Simulation summary

| compound | space group | case | method | remark | result | observed |
|---|---|---|---|---|---|---|
| BiSbSe<sub>2</sub>Te | R3m, rhombohedral | freestanding sheet, 2 layers | HSE06@PBE | - | EA 4.52 eV | - |
| HgMg3S2Te2 | P3m1 | - | DFT (PBEsol) | - | a 4.305 angstrom; unit cell dimension c 13.94 angstrom; density 4.398 g/cm^3; average nearest-neighbor distance ⟨d<sub>NN</sub>⟩ 2.565 angstrom; minimum interatomic distance 2.442 angstrom | - |
| ScGaIn<sub>2</sub>O<sub>6</sub> | R3, rhombohedral | - | revPBE | - | enthalpy of mixing ΔH<sub>mix</sub> from the R3c end members ScInO<sub>3</sub> and GaInO<sub>3</sub> 2.447 meV per atom | - |
| Ti2CO | R-3m | (11-20) surface, 9.0 Å film | DFT (PBEsol) | - | average nearest-neighbor distance ⟨d<sub>NN</sub>⟩ 2.059 angstrom; slab thickness between the outermost nuclei 7.619 angstrom; minimum interatomic distance 2.012 angstrom | - |
| WMoSeTe<sub>3</sub> | P3m1, trigonal | Cl incorporated on the Se sublattice (ClSe), 1 in 4 | optB88-vdW | doubtful: it includes the strain energy of another functional's geometry | substitution energy 0.39 eV | - |
| SnSi<sub>4</sub>Ge<sub>5</sub> | Cm, monoclinic | neutral Ge self-interstitial (Ge<sub>i</sub>), 30-atom cell, from the pure elements | DFT-LDA | - | E<sub>f</sub> 2.86 eV | - |
| SiGe<sub>7</sub> | P3m1, trigonal | neutral missing Ge atom (VGe) (site 3 of 7), 72-atom cell | DFT (PBEsol) | doubtful | total spin magnetic moment of the cell 0.250 μ_B; largest single-site spin moment (m<sub>max</sub>) 0.039 μ_B | - |
| MgCdI<sub>3</sub>Cl | - | freestanding sheet | DFT-LDA | - | EA 4.10 eV | - |
| NbAs<sub>2</sub>(110) slab | I4/mmm, tetragonal | 9.6 Å film | DFT (PBEsol) | - | surface energy per unit area 0.89 J/m² | - |
| Hf<sub>4</sub>ZrSe<sub>10</sub> | C2/m, monoclinic | freestanding sheet, 1 layer | r2SCAN+D3(BJ) | - | E<sub>form</sub> -1.48 eV atom⁻¹ | - |
| TaMo2SnS8 | P-6m2 | - | DFT-LDA | - | DOS within ~0.4 eV of E<sub>F</sub> 0.235 states/eV per atom | - |
| SnO<sub>2</sub> | P6<sub>3</sub>mc, hexagonal | freestanding sheet, 3 layers | rev-vdW-DF2 | - | calculated bandgap 1.90 eV | bulk SnO2 (phase not stated): band gap 3.6 eV (macroscopic bulk) |